{"compound": "noncrystalline SiO2 surface with 4.1 OH per 100 Å²", "system": "etch step (*O)Si(OH)3 + H2O(g) + H2O(g) → *OH + H2O(g) + Si(OH)4(g) (H2O breaking the last Si-O back bond, with a second H2O as the proton's relay; once the site has reacted with 2 H2O), Si site with initial Si-O bond lengths of 1.61, 1.61, 1.63 and 1.65 Å, cleavage of the 1.63 Å bond, 1.45 nm² surface cell", "method": "r²SCAN+rVV10", "remark": "one patch of a glass that a learned potential made; one site of one small amorphous model; the surface is metastable, as it has a lower form", "barrier ZPE correction (referenced to the adsorbed initial state) [eV]": -0.01, "ZPE correction to the transition-state energy relative to the separated reactants [eV]": 0.20, "E_coads(with ZPE) − E_coads(without ZPE) for both molecules before reaction [eV]": 0.21, "zero-point energy correction to the reaction energy from separated reactants to separated products [eV]": 0.01}
{"compound": "pair of neutral Zr and Au atoms in vacuum", "system": "lowest state found, V(r)/(Z_1Z_2e²/4πε_0r)", "method": "scalar-relativistic r²SCAN", "remark": "not checked against measurements", "screening function Φ(R = 0.35 Å)": 0.0817, "screening function Φ(R = 0.4 Å)": 0.0643, "screening function Φ(R = 0.45 Å)": 0.0506, "screening function Φ(R = 0.5 Å)": 0.0399, "screening function Φ(R = 0.6 Å)": 0.0260, "screening function Φ(R = 0.7 Å)": 0.0176}
{"compound": "amorphous In-Ga-Zn oxide (In:Ga:Zn = 2:1:1)", "system": "Zn atom (bonded to 4 O and 1 H; to 5 O without the defect; 1.86 Å from the defect) at an O vacancy holding one H (charge +1; as H on metal; the missing O was bonded to 2 Ga and 1 Zn; nearest metals Ga at 1.8 Å, Zn at 1.9 Å, Ga at 2.6 Å, Ga at 2.7 Å and Ga at 3.7 Å)", "method": "r2SCAN", "remark": "not checked against measurements; a learned potential made the glass; without the cell's charged background, about 0.2 eV higher per unit of positive charge; with the core hole its sign may differ", "Zn 1s binding energy shift in the initial-state approximation, relative to the Zn mean in the pristine film [eV]": 0.60, "initial-state contribution to the Zn 1s binding energy shift, referenced to the same atom with no defect present [eV]": 0.32}
{"compound": "*CH3CHOH → *CH2CHOH + *H over W(110)", "method": "harmonic transition-state theory on rev-vdW-DF2", "remark": "this method missed its lab check on barriers", "log10 of the forward rate constant in s⁻¹ at 200 °C": 10.2, "log10 of the forward rate constant in s⁻¹ at 300 °C": 10.6, "log10 of the forward rate constant in s⁻¹ at 400 °C": 10.9, "log10 of the reverse rate constant in s⁻¹ at 300 °C, per site at unit coverages": 4.2}
{"compound": "clean C54 TiSi2(001) surface", "system": "C atom (bonded to H and 2 C; one of 5 alike) of intact adsorbed aniline, adsorbate coverage of 0.64 per nm²", "method": "r²SCAN ΔSCF on r²SCAN+rVV10 geometries", "remark": "its lab check passed, but had no case like this; the thin slab distorts; the surface is metastable, as it has a lower form; a bond of the surface opens", "C 1s core-level binding energy (CLBE, Fermi-level reference, aligned to one measured peak) [eV]": 284.77}
{"compound": "In-doped SiGe (F-43m, 6.25% of Si sites substituted, 1.5×10²¹ cm⁻³)", "system": "chemically ordered alloy, periodic neutral impurities, r2SCAN lattice of the undoped host, spin-orbit coupling neglected", "method": "HSE06 on r²SCAN geometries", "remark": "this method missed its lab check", "calculated shift in bandgap energy from the undoped to the doped crystal (host-like band edges) [eV]": -0.193}
{"compound": "amorphous In-Ga-Zn-O (In:Ga:Zn = 3:1:2)", "system": "In atom (neighbours O at 2.09, 2.12, 2.19, 2.19, 2.25 and 2.29 Å; nearest metal Ga at 2.77 Å; 2.64 Å from the defect) at interstitial H (charge 0; as H on metal; nearest metals Zn at 1.7 Å, In at 2.6 Å, In at 2.7 Å, Zn at 3.0 Å and Ga at 3.0 Å)", "method": "r2SCAN", "remark": "a learned potential made the glass; the structure isn't a minimum in HSE06; this method's Ga and In couplings were 30 to 70% too small in two measured radicals; the isotropic part lacks core polarization; this form is never the stable one in HSE06", "¹¹⁵In Fermi contact hyperfine coupling [MHz]": -76.7, "principal ¹¹⁵In hyperfine coupling constant of least magnitude [MHz]": -74.8, "¹¹⁵In HFCC (intermediate-magnitude principal component) [MHz]": -75.7, "principal value of A(¹¹⁵In) with the largest magnitude [MHz]": -79.5}
{"compound": "otherwise clean Si(001)-2×1, with its top layer of Ge", "system": "reaction CH(CH3)2* → H* + C3H6(g) (β-hydride elimination; the group's β H atom goes to a surface Ge atom that is two bonds from its site) at the two atoms of one dimer (Ge-CH(CH3)2 and Ge-H), A_cell = 2.36 nm²", "method": "HSE06-D3(BJ)//r²SCAN+rVV10", "remark": "its k-points omit Γ, so the gap may be too wide", "calculated energy gap of the unreacted thin slab including surface states [eV]": 1.29, "energy of the slab's highest occupied state with respect to vacuum prior to reaction [eV]": -5.34, "vacuum-aligned lowest empty level of the slab before the surface reaction [eV]": -4.05, "calculated E_LUMO − E_HOMO of the thin slab in the TS configuration (surface states counted) [eV]": 1.17}
{"compound": "amorphous In-Ga-Zn oxide (In:Ga:Zn = 5:1:3)", "system": "Zn atom (neighbours O at 1.88, 1.90 and 1.90 Å; nearest metal Zn at 2.90 Å; 2.54 Å from the defect) at an O vacancy (charge +2; the missing O was bonded to 2 In and 2 Zn; nearest metals In at 2.4 Å, Zn at 2.5 Å, Zn at 2.5 Å, In at 2.7 Å and Zn at 3.0 Å)", "method": "HSE06 on r²SCAN geometries", "remark": "such values missed their lab check; a learned potential made the glass", "C_Q(⁶⁷Zn) [MHz]": 56.5, "ηQ": 0.06}
{"compound": "amorphous In-Ga-O with In:Ga = 2:1", "system": "In atom (neighbours O at 2.07, 2.11, 2.23, 2.26 and 2.30 Å; nearest metal Ga at 3.14 Å; 4.44 Å from the defect) at an O vacancy (charge +1; the missing O was bonded to 1 In and 2 Ga; nearest metals Ga at 2.0 Å, In at 2.1 Å, Ga at 2.6 Å, Ga at 2.9 Å and In at 3.6 Å)", "method": "LAK on r²SCAN geometries", "remark": "not checked against measurements; a learned potential made the glass; the structure isn't a minimum in HSE06; it may ionize in a larger cell; the isotropic part lacks core polarization; this form is never the stable one in HSE06", "¹¹⁵In Fermi contact hyperfine coupling [MHz]": 425, "principal ¹¹⁵In hyperfine coupling constant of least magnitude [MHz]": 420, "¹¹⁵In HFCC (intermediate-magnitude principal component) [MHz]": 420, "principal value of A(¹¹⁵In) with the largest magnitude [MHz]": 435}
{"compound": "oxidation of the Si-Ge bond in the SiGe cluster model SiH2(GeH3)-GeH3 by aqueous peracetic acid", "system": "oxidation by a one-step mechanism, 1 mol dm⁻³ etchant, 3 explicit water molecules added", "method": "r²SCAN-D4/SMD//B3LYP-D4", "remark": "this method missed its lab check", "G(reactant complex) − G(separated reactants) at 25 °C [kJ mol⁻¹]": 23.4, "Gibbs energy of the transition state relative to the separated reactants (Si-O forms, Ge-O forms, Si-Ge breaks, O-O breaks and H transfer, 25 °C) [kJ/mol]": 76.8, "relative free energy of the product complex (PC) at 25 °C, with the sum of the isolated reactants set to zero [kJ mol⁻¹]": -388.0}
{"compound": "complex formation step CH4N2S + [In(H2O)6]³⁺ ⇌ [In(CH4N2S)(H2O)5]³⁺ + H2O in aqueous medium", "system": "ligand, in any protonation state: thiourea", "method": "ωB97M-V/SMD//B3LYP-D4 with no outer waters", "remark": "this method missed its lab check; the method's mean absolute error on like measurements is 8.1 log units", "log10 K_assoc at T = 25 °C": 2.2, "ΔrG⦵(25 °C) [kJ mol⁻¹]": -12.4}
{"compound": "a shorted capacitor of tetragonal (P4mm) KNbO3 (001) between Al(001) electrodes", "system": "16 cation planes thick, ending in NbO2 below and KO above, fcc Al strained to fit the film, abrupt single-domain model, polarized toward the top interface", "method": "PBEsol on r²SCAN+rVV10 geometries", "remark": "the same calculation in HSE06 missed its lab check; an electrode reconstructed; sensitive to the k-mesh; carriers spilled into the film in r2SCAN+rVV10, so barriers and fields reflect a pinned band edge, not the interface", "electron barrier Φe at the interface with negative bound polarization charge [eV]": -0.45, "n-type SBH (polarization into the interface) [eV]": -0.36, "Schottky barrier for holes ΦBp (P away from the contact) [eV]": 1.99, "hole barrier height for polarization directed toward the interface [eV]": 1.91}
{"compound": "rupture of the Zr–N linkage of Zr(OH)3-NHZr(OH)3, a molecular model of the oxidised zirconium nitride surface, by the F⁻ anion in aqueous medium", "system": "3 added explicit waters, c(etchant) = 1 mol/L, via initial addition of the new group to the metal", "method": "ωB97M-V/SMD//B3LYP-D4", "remark": "this method missed its lab check; includes the metal's uptake of water; the metal may hold too few waters; forms with a further bridge, which can be much lower, were left out", "G(reactant complex) − G(separated reactants) at 25 °C [kJ mol⁻¹]": -123.3, "ΔG of TS1 for Zr-F bond formation at 25 °C with respect to the separate reactants [kJ mol⁻¹]": -110.5, "Gibbs free energy change from the separated reactants to the bond-intact intermediate bearing a new non-water ligand on the metal center at 25 °C [kJ mol⁻¹]": -172.3, "ΔG_TS2 relative to the free reactants (Zr-N breaking, T = 25 °C) [kJ mol⁻¹]": -114.2, "relative free energy of the product complex (PC) at 25 °C, with the sum of the isolated reactants set to zero [kJ mol⁻¹]": -201.4}
{"compound": "H-covered GaN(0001)-2×2 with N adatoms", "system": "neutral Ca atom on Ga's site, 1.05 nm² cell", "method": "rev-vdW-DF2//r²SCAN+rVV10", "remark": "r2SCAN+rVV10 missed its lab check; includes a rearrangement of the surface; other bonds change too; the polar slab has an unscreened field", "segregation energy from the fifth atomic layer to the top atomic layer (a covered site) (negative if favourable) [eV]": -1.00}
{"compound": "reaction IrCp(CO)2(g) + 23/2 N2O(g) → Ir(s) + 5 CO2(g) + 2 CO(g) + H2(g) + 23/2 N2(g) + 3/2 H2O(g)", "method": "optB88-vdW//rev-vdW-DF2", "remark": "this method missed its lab check, putting depositions too far uphill", "ΔE_rxn (electronic) [eV]": -27.09, "ΔG at 200 °C with each gas at 1 bar [eV]": -33.73, "ΔG at 300 °C with each gas at 1 bar [eV]": -34.95, "ΔG at 400 °C with each gas at 1 bar [eV]": -36.19}
{"compound": "SiC", "space_group": "P63mc, hexagonal", "system": "substitutional Hf on the Si site at the (3,1) single Shockley stacking fault on the (0001) plane, 4H, Zhdanov sequence towards the Si face, q = 0", "method": "r²SCAN (VASP)", "Bader charge on Hf at the site closest to the fault plane [e]": 2.0, "d_min(Hf–C) at the site closest to the fault plane [Å]": 2.087, "Hf off-site displacement (site nearest the fault plane) [Å]": 0.00, "hafnium Bader net charge away from the fault (bulk-like site) [e]": 2.0, "shortest nearest-neighbour distance d(Hf–C) at a site remote from the fault [Å]": 2.091, "distance of the Hf atom from its ideal site in the bulk-like region far from the fault [Å]": 0.07}
{"compound": "gas-phase reaction Al(EtCp)I2 → Al(CH3)I2 + cyclo[C(CH2)CHCHCHCH]", "method": "optB88-vdW//PBE0-D3(BJ)", "remark": "not checked against measurements", "enthalpy of reaction at 298 K [kJ mol⁻¹]": 130.8}
{"compound": "gas-phase reaction SbH2Et → SbH3 + C2H4", "method": "transition-state theory on ωB97M-V//PBE0-D3(BJ)", "remark": "not checked against measurements", "log10(k∞/s⁻¹) at 200 °C": -15.3, "log10(k∞/s⁻¹) at 300 °C": -10.2, "log10(k∞/s⁻¹) at 400 °C": -6.7}
{"compound": "monolayer MoS2 with 11.5 Cl per nm² adsorbed", "system": "removal of one surface atom as SCl2(g), 1.40 nm² slab cell", "method": "HSE06//r²SCAN+rVV10", "remark": "not checked against measurements; a rebuilt layer, which a real surface needn't reach; an upper bound", "removal energy of the most easily removed site found, with surface species providing any ligands [eV]": 0.73}
{"compound": "reaction Ti(CH3CH(CH2)CH3)CpCl2* → TiCpCl2* + CH3CH(CH2)CH3* on Al-terminated Al3Ti(110)", "method": "optB88-vdW//rev-vdW-DF2", "remark": "this method puts whole depositions too far uphill", "reaction energy relative to isolated adsorbed species, without coadsorbate interactions [eV]": -0.81}
{"compound": "Mn at the Σ19 (116)[1-10] symmetric tilt grain boundary in bcc Mo", "system": "0.61 nm² per solute atom", "method": "r2SCAN", "remark": "this method missed its lab check", "E_seg,min (from a bulk Mo substitutional site, negative if bound) [eV]": -0.77}
{"compound": "Si4O5N2 on (001) silicon", "system": "O atom (bonded to 3 Si at 1.77 to 1.80 Å; 0.2 Å from the defect's centre; 3.6 Å into the amorphous Si4O5N2 from the interface) at an N vacancy (charge +1; 3.7 Å into the amorphous Si4O5N2 from the interface) in a stack", "method": "PBEsol ΔSCF on HSE06 geometries", "remark": "atoms' shifts narrowly missed their lab check; one small model of the interface; atoms move off their sites", "O 1s core-level shift with respect to the mean binding energy in the interior of a-Si4O5N2 without the defect [eV]": 2.61, "O 1s initial-state shift with respect to the average binding energy in the interior of the amorphous Si4O5N2 without the defect [eV]": 3.02, "final-state relaxation component of the oxygen 1s photoemission shift from the average line inside the amorphous Si4O5N2 before the defect is introduced [eV]": -0.41}
{"compound": "non-polar orthorhombic (Pbcn) HfO2 with Nb on 3.12% of the cation sites and N on 1.56% of the anion sites", "system": "stress-free, one quasi-random Hf31NbO63N cell", "method": "HSE06 on r²SCAN+rVV10 geometries", "remark": "not checked against measurements", "HOMO offset relative to the polar orthorhombic Pca2_1 phase, with levels aligned at the anions [eV]": -0.10, "conduction-band-minimum shift from the polar Pca21 phase's value, anion-aligned [eV]": 0.17}
{"compound": "the gas-phase reaction SiBr2I2 → SiBr2I + I", "method": "optB88-vdW//PBE0-D3(BJ)", "enthalpy of reaction at 298 K [kJ mol⁻¹]": 257.6}
{"compound": "the gas-phase reaction Zn(C2H5)(dmap) → Zn(C2H5)(CH3) + CH3N(CH3)CH2CHO", "system": "dmap: 1-dimethylamino-2-propoxide", "method": "transition-state theory on PBE0-D3(BJ) with Lindemann falloff", "remark": "the same calculation in ωB97M-V missed its lab check on main-group rates", "log10(k_uni/s⁻¹) at 300 °C, 100 Pa N2 buffer gas": -4.5}
{"compound": "V_O in a-Ga-Zn-O (Ga:Zn = 1:2)", "system": "model 5 (156 atoms/cell), Fermi level at EC, reservoir ½O2", "method": "HISS", "remark": "a learned potential made the glass; not checked against measurements", "formation energy of the most favorable site in the +2 charge state [eV]": 4.33, "formation energy of the most favorable site in the 0 charge state [eV]": 3.43}
{"compound": "bare Cu(111)", "system": "tricarbonyl(trimethylenemethane)ruthenium adsorbed on a full inhibitor layer of butylphosphonic acid (bound by BuPO3H2 → PC4H10O3* + ½ H2; 5.4 per nm²), less one molecule per cell,, 1.48 nm² cell, gas at 10 Pa", "method": "transition-state theory on rev-vdW-DF2//r²SCAN+rVV10", "remark": "not checked against measurements; the reference layer relaxed to a lower form; with estimated vibrations", "log10(θ) at adsorption-desorption equilibrium for the intact molecule, 250 °C, reactions ignored": -11.2}
{"compound": "dissociation of gaseous RuI(CO)4 into RuI(CO)3 and CO", "method": "B2GP-PLYP-D3(BJ)//ωB97X-D3(BJ)", "remark": "not checked against measurements", "BDE at 0 K [eV]": 1.31}
{"compound": "Zr2Ni2Sn", "space_group": "P4/mbm, tetragonal", "system": "geometry optimized at the r²SCAN level", "method": "LAK", "⟨vF⟩ [×10⁵ m/s]": 4.77}
{"compound": "Si(100)-(2×1):F with one F on each dimer atom", "system": "etch step (*Ge)2(*GeF)SiF + F2(g) → (*Ge)2SiF2 + *GeF2 (F2 breaking the Si-Ge dimer bond; Ge in place of three of the site's Si neighbours), 1.18 nm² slab cell", "method": "r²SCAN+rVV10", "ZPE correction to the reaction energy (separated reactants → product) [eV]": 0.07}
{"compound": "Ni(CH2CHCH2)(CH2CHCH)* → Ni(CH2CHCH2)* + CH2CHCH* over Ni-terminated δ-Ni2Si (100) (b < a < c)", "method": "rev-vdW-DF2", "remark": "the saddle has no imaginary mode on a rigid slab", "breaking Ni-C bond distance at the TS [Å]": 3.27, "net Bader charge of the adsorbate at the transition state [e]": -1.11, "zero-point energy correction to the forward activation energy [eV]": 0.02}